We ran r2SCAN+rVV10 on Li3PS4 in I-43m and found that its ρ is 2.13 g/cm3, its decomposition energy (negative if stable) is 54 meV/atom and its E_coh is 3.60 eV per atom.